Calculated properties

compound; system; method; result
gaseous W(CO)5(NCMe); name: (acetonitrile)pentacarbonyltungsten; ωB97X-D3(BJ); "distance from the W centre to the nearest ligand C atom 1.995 Å; longest center-to-ligand W–C distance 2.059 Å; internuclear separation R(W–N) 2.199 Å; minimum bond angle θ(C–W–C) 89 degrees; max. bond angle C-W-C 179 degrees; narrowest C–W–N angle 90 degrees"
gaseous W(vinyl)Cl5⁺; doublet, rearranged, cation of: pentachloro(vinyl)tungsten; ωB97X-D3(BJ); "smallest W–C separation 3.507 Å; smallest W–Cl separation 2.198 Å"
gaseous W(CO)3(N2); name: tricarbonyl(dinitrogen)tungsten; ωB97X-D3(BJ); "distance from the W centre to the nearest ligand C atom 1.921 Å; longest center-to-ligand W–C distance 1.987 Å; center-to-ligand W-N separation 2.142 Å; minimum bond angle θ(C–W–C) 86 degrees; max. bond angle C-W-C 87 degrees; narrowest C–W–N angle 94 degrees"
gaseous W(CO)5(PEt3); -; PBE0-D3(BJ); "shortest W-C distance, centre to ligand 2.006 Å; longest W-C bond length, centre to ligand 2.033 Å; d(W-P), centre to ligand 2.506 Å; q(W) of the central atom, IAO 0.13 e; net atomic charge of the central tungsten atom by Bader partitioning 1.44 e"
gaseous W(CO)5(NMe3); -; PBE0-D3(BJ); "shortest W-C distance, centre to ligand 1.970 Å; longest W-C bond length, centre to ligand 2.034 Å; d(W-N), centre to ligand 2.379 Å; q(W) of the central atom, IAO 0.24 e; net atomic charge of the central tungsten atom by Bader partitioning 1.55 e"
gaseous WCp2H⁺; triplet, cation of: bis(cyclopentadienyl)hydridotungsten; ωB97X-D3(BJ); "distance from the W centre to the nearest ligand C atom 2.306 Å; longest center-to-ligand W–C distance 2.323 Å; center-to-ligand W-H separation 1.698 Å; angle between the W–Cp centroid vectors 155 degrees; Cp(centroid)–W–H 102 degrees"
gaseous W(CO)5(NH3)⁻; doublet, anion of: amminepentacarbonyltungsten; ωB97X-D3(BJ); "distance from the W centre to the nearest ligand C atom 1.956 Å; longest center-to-ligand W–C distance 2.045 Å; internuclear separation R(W–N) 2.442 Å; minimum bond angle θ(C–W–C) 90 degrees; max. bond angle C-W-C 179 degrees; narrowest C–W–N angle 89 degrees"
gaseous W(CO)4(CNMe); name: tetracarbonyl(methyl isocyanide)tungsten; ωB97X-D3(BJ); "distance from the W centre to the nearest ligand C atom 1.936 Å; longest center-to-ligand W–C distance 2.137 Å; minimum bond angle θ(C–W–C) 88 degrees; max. bond angle C-W-C 177 degrees"